Compound; Space group; Case; Functional; Result
V2ZnN; R-3m, no. 166; at the lattice parameters of Ti2ZnN; PBEsol+DMFT; "largest long-lived d-shell local moment in the paramagnetic state 0.329 Bohr magnetons; largest unscreened (instantaneous) d-shell local moment 1.921 Bohr magnetons; QP mass enhancement 1.421"
TiCu2Pd; P4/mmm; -; PBEsol+DMFT; "largest long-lived d-shell local moment in the paramagnetic state 0.791 Bohr magnetons; largest unscreened (instantaneous) d-shell local moment 1.756 Bohr magnetons; QP mass enhancement 1.494"
LaCoAl5; P4/mmm, no. 123; -; PBEsol+DMFT; "largest long-lived d-shell local moment in the paramagnetic state 0.080 Bohr magnetons; largest unscreened (instantaneous) d-shell local moment 1.347 Bohr magnetons; QP mass enhancement 1.096"
Mn2FeSn; F-43m, no. 216; -; PBEsol+DMFT; "largest long-lived d-shell local moment in the paramagnetic state 3.481 Bohr magnetons; largest unscreened (instantaneous) d-shell local moment 3.649 Bohr magnetons"
Zn2CoSn; P6_3/mmc, no. 194; -; PBEsol+DMFT; "largest long-lived d-shell local moment in the paramagnetic state 0.122 Bohr magnetons; largest unscreened (instantaneous) d-shell local moment 1.303 Bohr magnetons; QP mass enhancement 1.267"
ZnVN2; R-3m, no. 166; -; PBEsol+DMFT; "largest long-lived d-shell local moment in the paramagnetic state 0.373 Bohr magnetons; largest unscreened (instantaneous) d-shell local moment 1.668 Bohr magnetons; QP mass enhancement 1.434"
Ca2Rh3As; R-3m, no. 166; biaxially strained by +1% in the (0001) plane, cell otherwise fixed; PBEsol+DMFT; "largest long-lived d-shell local moment in the paramagnetic state 0.068 Bohr magnetons; largest unscreened (instantaneous) d-shell local moment 1.092 Bohr magnetons; QP mass enhancement 1.125"
TiTa2V3N6; P3m1; on the lattice of TiTa2Nb3N6; PBEsol+DMFT; "largest long-lived d-shell local moment in the paramagnetic state 0.252 Bohr magnetons; largest unscreened (instantaneous) d-shell local moment 1.716 Bohr magnetons; QP mass enhancement 1.269"